bulk Al$_{0.67}$Sc$_{0.33}$N in the wurtzite structure, ordered alloy with zigzag chains of the rarer cation, at -1% biaxial strain in its (0001) plane / r²SCAN+rVV10 (remark: not checked against measurements) / spontaneous polarization normal to (0001) (counted from the layered hexagonal structure) 113.1 μC/cm²